First-principles data

* α-quartz silica, F on the O site next to F on the O site, q = +1, S = 1/2, approximately C1 symmetry: r2SCAN on HSE06 geometries (remark: this charge is never the stable one) total spin population on the F atoms 0.11 electrons, total spin population on the O atoms 0.27 electrons, total spin population on the Si atoms 0.62 electrons